Computed values

According to r²SCAN+rVV10, rhombohedral KSnF3 (R3c, no. 161) has a formation energy from the elements of -2.70 eV per atom.
According to DFT (r2SCAN), hexagonal NaCd(SCN)3 (P6_3/m, no. 176) has a calculated energy gap of 4.18 eV.